Calculated properties

## the reaction Cu(Me-amd)* → Cu(CH3NC(CH3)NCH2)* + H* on Al-terminated θ-CuAl2(001) precovered with 16.4 H per nm², 1.46 nm² cell, Me-amd: N,N'-dimethylacetamidinate
harmonic transition-state theory on rev-vdW-DF2 results
remark: this method missed its lab check on clean surfaces' barriers; the barrier may be too high, as the path starts above the reactants' lowest state; the surface itself rearranges; the layer rearranges into a higher form than its reference, and a lower one may exist; the search may have missed a lower arrangement of the layer; may include a further rebuilding of the surface; may be too fast, as any rise to the separated fragments isn't counted
log10 of the reactive sticking probability at 300 °C, assuming no blocking by the layer: 0.0

## amorphous SiOCN with 11% H (modelled as Si40O40N18C10H14), reaction Si-C + HCl → Si-Cl + H-C of one molecule with one Si-C bond, at one 1.98 Å bond picked for a low product, with the attacked Si bonded to 2 O, 1 N and 1 C, and the leaving C to 2 H and 2 Si at angles of 97°, 109° and 140° to the bond
r2SCAN+rVV10 results
remark: the glass is a bond-switching model; other bonds change too
ΔZPE‡ relative to the separated gas molecule and glass host: -0.02 eV